1. Mg2Si2AsP3 (No. 5): DFT-PBEsol crystal density 2.655 g/cm3, avg. NN distance rNN 2.332 Å, lattice parameter a 11.68 Å, lattice constant b 5.763 Å, unit cell dimension c 5.806 Å, β (conventional cell) 119.2 deg
2. Al8Cd2PtNi (No. 10): DFT-PBEsol crystal density 5.330 g/cm3, avg. NN distance rNN 2.471 Å, lattice parameter a 7.324 Å, lattice constant b 4.185 Å, unit cell dimension c 7.486 Å, β (conventional cell) 109.4 deg
3. PtPdSc2Sb2 (No. 115): DFT-PBEsol crystal density 8.424 g/cm3, avg. NN distance rNN 2.722 Å, avg. distance from Pd to its 8 NNs 2.727 Å, avg. distance from Pt to its 8 NNs 2.731 Å
4. Ti3CdZnO8 (No. 160): DFT-r2SCAN crystal density 4.766 g/cm3, avg. NN distance rNN 1.966 Å, lattice parameter a 6.036 Å, unit cell dimension c 14.89 Å, avg. distance from Zn to its 4 NNs 2.013 Å, avg. distance from Cd to its 4 NNs 2.120 Å
5. Zr4Ca4S11O (No. 1): DFT-PBE crystal density 3.399 g/cm3, avg. NN distance rNN 2.515 Å, lattice parameter a 6.495 Å, lattice constant b 6.983 Å, unit cell dimension c 9.634 Å, avg. distance from O to its 3 NNs 2.355 Å
6. W3ReS6Se2 (No. 156): PBE+D3(BJ) crystal density 8.380 g/cm3, avg. NN distance rNN 2.425 Å, lattice parameter a 3.196 Å, unit cell dimension c 24.37 Å, avg. distance from W to its 6 NNs 2.451 Å, avg. distance from Re to its 6 NNs 2.388 Å
7. CsK3Cl4 (Im-3m): DFT (LDA) crystal density 3.097 g/cm3, avg. NN distance rNN 3.244 Å, lattice parameter a 7.491 Å, avg. distance from Cs to its 8 NNs 3.244 Å, avg. distance from K to its 8 NNs 3.244 Å
8. Ga6In6As2PSb9 (No. 1): DFT-r2SCAN crystal density 5.489 g/cm3, avg. NN distance rNN 2.590 Å, lattice parameter a 8.801 Å, lattice constant b 9.821 Å, unit cell dimension c 9.821 Å, avg. distance from As to its 4 NNs 2.622 Å
9. cadmium metasilicate (CdSiO3) (No. 155): DFT-PBE crystal density 5.923 g/cm3, avg. NN distance rNN 1.913 Å, lattice parameter a 5.297 Å, unit cell dimension c 13.05 Å, avg. distance from Si to its 6 NNs 1.855 Å [measured: CdSiO3 (monoclinic, P21/c): density = 5.1 g/cm³ (298 K)]
10. In6SbP3As2 (No. 156): DFT-PBE crystal density 5.013 g/cm3, avg. NN distance rNN 2.627 Å, lattice parameter a 4.343 Å, unit cell dimension c 21.36 Å, avg. distance from P to its 4 NNs 2.619 Å, avg. distance from Sb to its 4 NNs 2.794 Å
11. Cd4Te3S (Pm-3m): DFT-r2SCAN crystal density 6.809 g/cm3, avg. NN distance rNN 2.976 Å, lattice parameter a 5.952 Å, avg. distance from Te to its 6 NNs 2.976 Å, avg. distance from S to its 6 NNs 2.976 Å
12. HfZrTi2VN5 (Imm2): DFT-PBEsol crystal density 7.957 g/cm3, avg. NN distance rNN 2.130 Å, lattice parameter a 3.059 Å, lattice constant b 4.348 Å, unit cell dimension c 15.26 Å, avg. distance from Zr to its 6 NNs 2.203 Å